Computed values

Ru (P63/mmc, No. 194), triangular Ru islands of 6 atoms on the (0001) surface, unreconstructed, monolayer-high, unfaulted stacking, 6×6 supercell, one with A-type edges (square microfacets) and the other with B-type edges (triangular microfacets)
functional: PBEsol
remark: not checked against measurements; includes the corners and the periodic images
energy difference between A-step and B-step islands (EA − E_B): 792 meV
energy of the A-step island relative to the B-step island, per interatomic spacing along the perimeter: 76.2 meV